Computed values

[r2SCAN] diffusion of C along the Mo(110)–Ru(0001) coincidence boundary, matched at 15:16 surface cells, rotated by 24.7°, Ru strained by 3% and 0.9% (remark: this method missed its lab check; an idealized interface): diffusion activation energy along [-111], including any defect formation = 1.64 eV, diffusion activation energy along [1-12], including any defect formation = 1.64 eV, minimum activation energy over directions, referenced to bulk diffusion = 0.32 eV, activation enthalpy of s·δ·D_gb relative to volume diffusion, lowest-energy direction = -0.92 eV
[r2SCAN] an O vacancy in amorphous In-Mg-Zn oxide (In:Mg:Zn = 3:1:2) (remark: a learned potential made the glass; not checked against measurements): σ(E_m,min) over sites, single vacancy hop, q = +2 = 0.27 eV
[r2SCAN] MoP (space group P-6m2), Ga migration by the interstitial mechanism: Bader charge of Ga in the lowest-energy configuration = 0.16 e, local magnetic moment on Ga in the most stable configuration = 0 μB, relaxation volume in the lowest-energy state = 16.7 Å3, nearest gallium-phosphorus separation in the lowest-energy state = 2.16 Å, nearest gallium-molybdenum separation in the lowest-energy state = 2.52 Å
[optB88-vdW//rev-vdW-DF2] IrO(CH₂CHCH₂)/Ir(100) (remark: the same calculation in rev-vdW-DF2 missed its lab check): ΔE_f [Ir(s), CH₄(g), H₂O(g), H₂(g) reference] = 2.41 eV
[r2SCAN with HSE06 band edges] Si2CN4 (space group Aea2), interstitial Mo (remark: a lower state may be missing): zero-phonon line for electron capture in charge state +1 = 3.63 eV, reorganisation energy λ for electron capture by a centre of charge +1 = 1.21 eV, avg. phonon energy (e⁻ capture at q = +1) = 66 meV, lower bound on the Huang–Rhys factor S for electron capture in charge state +1 = 18.4, classical activation energy for non-radiative electron capture by a centre of charge +1 = 1.22 eV, PL FWHM (300 K, electron capture, initial charge +1) = 0.72 eV
[r2SCAN+rVV10] amorphous SiO2 with 4.1 OH per nm², band of the bend of OH bonded to Si (mixed with the motion of the slab's own bonds; the 2nd highest in wavenumber of 3 such; one mode per cell) at the reacting site after the step O-H* + O-MoCl4* → (O)2MoCl3* + HCl (earlier: MoCl5 binds at O-H and loses Cl as HCl), 1.5 nm² cell (remark: not checked against measurements; one small patch, and a learned potential made the glass; the product may have lower forms): integrated IR absorption intensity per cell, polarised along the surface normal = 15 km/mol
[r2SCAN] indium gallium oxide (amorphous, 1 In per 1 Ga), Ga atom (bonded to 4 O; to 5 O without the defect; 2.22 Å from the defect) at an O vacancy with one H 3.4 Å away (charge -1; as H on metal; the missing O was bonded to 3 In and 1 Ga; the metals nearest to the vacant site are In at 1.5 Å, In at 2.0 Å, Ga at 2.2 Å, In at 3.3 Å and Ga at 3.6 Å) (remark: such values missed their lab check; a learned potential made the glass; metals trap two of the electrons, and in HSE06 such forms are almost never as stable as charge +1): ⁷¹Ga quadrupole coupling constant (C_Q) = 18.8 MHz, electric field gradient asymmetry parameter = 0.82
[r2SCAN+rVV10] hydroxylated wurtzite ZnO(0001), with 5.6 bridging OH per nm², surface O atom (bonded to H and Zn, and to Zn of the adsorbate; 0.7 Å above the adsorbate-free surface's top heavy atom) beside the adsorbed product of the step O-ZnEt* + OH → O-Zn(OH)* + Et (earlier: ZnEt2 binds at O-H and loses Et as C2H6), coverage 0.92 per nm² (remark: the slab has an unscreened polarization field; the product may have lower forms): bonded O–H distance = 0.96 Å, bonded O–Zn distance = 2.04 Å, d(O–Zn_ads) = 1.92 Å
[PBE0-D3(BJ) on r2SCAN+rVV10 geometries] GeSe₂ (amorphous), one HF molecule, at one cell's bottleneck, centred 2.07 Å from the nearest atom of the undisturbed glass, closest contact H to Se 2.05 Å (remark: not checked against measurements; a learned potential made the glass; a lower path may be missing): activation energy for permeation, from the gas phase to the top of the easiest path through the glass = 0.19 eV, percolation barrier for diffusion through the glass, measured from the deepest site = 0.58 eV
[r2SCAN] TaN (space group Fm-3m), free-standing 1.02 nm diameter [110] nanowire, 24 atoms per repeat, as Ta12N12, in a competing spin state with moments of up to 0.43 μB that sum to 0.01 μB (remark: magnetic here, unlike the bulk, perhaps spuriously): energy per 24-atom cell relative to the spin state with moments of up to 0.43 μB summing to 0.75 μB = -0.004 eV
[RPBE//r2SCAN+rVV10] HfF₄ (100), ligand transfer F* + WCl6 → Cl* + WFCl5, which hands Cl to a top Hf atom (originally bonded to 6 F), 1.52 nm² cell (remark: r2SCAN+rVV10 missed its lab check on barriers; a more strongly bound state lies off this path): highest overall barrier between any state and a later state, with the desorption step counted = 1.39 eV
[optB86b-vdW on r2SCAN geometries] ScAl (space group Pm-3m), Ge diffusion via vacancies, starting from Ge on Sc's site and a vacancy of Sc, whose lowest pair has Ge moved to Al's site (remark: the same calculation in r2SCAN missed its lab check; an upper bound): Q at fixed vacancy concentration = 0.73 eV
[rev-vdW-DF2 on r2SCAN+rVV10 geometries] amorphous SiO2 with one OH group to six Si (modelled as Si36O75H6), one NH3 molecule, at one cell's bottleneck, in a ring of 11 Si and 11 O atoms, centred 2.21 Å from the nearest atom of the undisturbed glass, closest contact H to O 2.02 Å (remark: not checked against measurements; the glass is a bond-switching model; a lower path may be missing): activation energy for permeation, from the gas phase to the top of the easiest path through the glass = 0.43 eV, percolation barrier for diffusion through the glass, measured from the deepest site = 1.34 eV
[optB88-vdW//rev-vdW-DF2] SiCl4 adsorbed on Si-terminated PtSi(011) (axes b < a < c) precovered with 10.1 Pt per nm², 1.58 nm² cell (remark: the same calculation in rev-vdW-DF2 missed its lab check on clean surfaces; it binds differently on the clean surface): ΔE_ads relative to the clean surface (positive = weaker adsorption) = -0.23 eV
[r2SCAN] rhombohedral LaAlO₃ (space group R-3c), H-Ca pair (Hᵢ–Ca_La), charge 0, atom: Ca with 1 H at 2.26 Å, 11 O at 2.42 to 2.98 Å and 2 Al at 3.05 to 3.06 Å, part of the defect: net Bader charge on Ca in the ground state = 1.59 e
[LAK on r2SCAN geometries] gallium zinc oxide (amorphous, 2 Ga per 1 Zn), O atom (bonded to 2 Ga and 1 Zn; 2.66 Å from the defect) at interstitial H (charge -1; as H on metal; nearest metals Zn at 1.6 Å, Ga at 1.8 Å, Ga at 2.9 Å, Zn at 3.1 Å and Zn at 3.2 Å) (remark: such values missed their lab check; a learned potential made the glass; usually not the lowest form at this charge): oxygen-17 quadrupolar coupling C_Q = 4.77 MHz
[r2SCAN+rVV10] bare β-Ga2O3(010), surface Ga atom (bonded to 3 O, and to Cl of the adsorbate; 0.2 Å below the adsorbate-free surface's top heavy atom; one of 2 alike) beside reacted AlCl3 (split into AlCl2 (on Ga and O) and Cl (on Ga)), coverage 0.73 per nm² (remark: the surface is metastable, as it has a lower form; other products may be lower): minimum Ga–O bond length = 1.75 Å, longest Ga–O bond length = 1.88 Å, d(Ga–Cl_ads) = 2.37 Å
[ωB97M-V/C-PCM//B3LYP-D4] aqueous cleavage of the Si-Si bond of SiF-Si at a corner of a ten-atom cage cut from silicon and capped with H, as on a (111) face (a cluster model of silicon) by acid hydrolysis with H3O⁺, 3 further explicit waters, etchant at 1 mol/L, a second alternative to the lowest path found, associative path (remark: this method missed its lab check; a structure keeps a stray imaginary mode; probably too high, as the hydronium must stay beside the bond): Gibbs energy of activation at 25 °C taken as the largest increase from the reactants or any preceding minimum = 184.6 kJ mol⁻¹
[DD-r2SCAN] sapphire (Al₂O₃), Zr-Ca pair (Zr_Al–Ca_Al), in its lowest form at each charge (remark: not checked against measurements): V_rel (q = 0) = 22.6 Å3, slope of the defect formation energy versus biaxial strain in the (001) plane (tensile positive) for charge state 0 = -744 meV/%, formation energy change per unit tensile strain under [100] uniaxial stress, defect charge 0 = -262 meV/%
[r2SCAN with a full core hole] indium gallium oxide (amorphous, 2 In per 1 Ga), O atom (neighbours In at 2.11 Å (which has 5 O), In at 2.12 Å (6 O), In at 2.29 Å (5 O), In at 2.57 Å (6 O); 2.57 Å from the defect) at an O vacancy (charge 0; the missing O was bonded to 3 In; nearest metals In at 1.6 Å, In at 1.9 Å, In at 2.3 Å, In at 3.3 Å and In at 3.5 Å), 1 eV broadening, energy scale calibrated to ZnO's measured peak (remark: such values missed their lab check; a learned potential made the glass): O K-edge onset energy (σ = 0.25 Mb) = 531.08 eV, normalized first moment of the O K-edge XAS spectrum over 528–548 eV = 537.68 eV, E_peak (O K-edge XAS, peak 1 of 3) = 532.5 eV, energy of the 2nd of 3 maxima in the oxygen K-edge X-ray absorption spectrum = 536.6 eV, O K-edge XANES peak position (peak 3 of 3) = 540.2 eV
[r2SCAN] gallium zinc oxide (amorphous, 1 Ga per 1 Zn), H atom (of a hydroxyl; nearest O at 1.027 and 1.59 Å; its O has Ga at 1.91 Å (which has 4 O), Zn at 2.03 Å (4 O), Zn at 2.12 Å (4 O)) at interstitial H (charge -1; as a hydroxyl; nearest metals Zn at 2.5 Å, Ga at 2.5 Å, Zn at 2.5 Å, Ga at 2.6 Å and Ga at 3.0 Å) (remark: such values missed their lab check, which had only other elements; a learned potential made the glass; metals trap two of the electrons; includes a lasting rearrangement of the glass): ²H quadrupole coupling C_Q (eQV_zz/h) = 0.141 MHz, electric field gradient asymmetry parameter = 0.03
[HISS] W on Hf's site near the interface of monoclinic HfO2(001) on amorphous SiO2, 1.1 Å into the monoclinic HfO2 from interface 2, at a site bonded to 7 O (remark: one site in one model; the same calculation in HSE06 missed its lab check): +2/+1 transition energy with respect to the valence-band top of monoclinic HfO₂ = 3.41 eV, +1/0 transition energy with respect to the valence-band top of monoclinic HfO₂ = 4.21 eV, 0/-1 transition energy with respect to the valence-band top of monoclinic HfO₂ = 5.75 eV
[r2SCAN] reduced-density amorphous InGaZnO₄ (ρ = 5.53 g cm⁻³), O atom (bonded to 2 Ga and 1 Zn; 3.31 Å from the defect) at an O vacancy holding one H (charge -1; as H on metal; the missing O was bonded to 1 Ga and 2 Zn; nearest metals Zn at 1.2 Å, Zn at 1.8 Å, Ga at 1.9 Å, Zn at 3.3 Å and Ga at 3.8 Å) (remark: such values missed their lab check; a learned potential made the glass; it may ionize in a larger cell; metals trap two of the electrons, and in HSE06 such forms are almost never as stable as charge +1): oxygen-17 quadrupolar coupling C_Q = 4.42 MHz, electric field gradient asymmetry parameter = 0.48
[BEEF-vdW on rev-vdW-DF2 geometries] 4H-SiC(0001) slab whose top Si atoms each carry one OH, ordered monolayer of the aminosilane C10H16F9NSi (O-H* + R-SiMe2(NMe2) → O-SiMe2R* + HNMe2, R = 1H,1H,2H,2H-perfluorohexyl), 3.05 molecules per nm², 1 per cell (remark: this kind of calculation missed its lab check; on the hexagonally stacked one of this polytype's two terraces; such changes were mostly too negative; the uncoated slab has two close forms, which differ in work function): coating-induced work function change Δφ from the vacuum level shift under flat-band conditions = 1.40 eV